Simulation summary

Calculations on Cu2CdGeSe4 (copper cadmium germanium selenide) [C2] with SevenNet-l3i5 (machine-learned potential) yield a relative energy E_rel (reference: I-42m ordering) of 9.196 meV per atom.
Calculations on ordered Mg0.25Cd0.75Te [Amm2] with PBEsol yield a relative energy E_rel (reference: I-42m ordering) of -0.309 meV per atom.
Calculations on Hg3ZnTe4 [Amm2] with PBEsol yield a relative energy E_rel (reference: I-42m ordering) of 8.548 meV per atom.
Calculations on Mg2CuScS4 [Amm2] with HSE06 yield a relative energy E_rel (reference: I-42m ordering) of 55.38 meV per atom.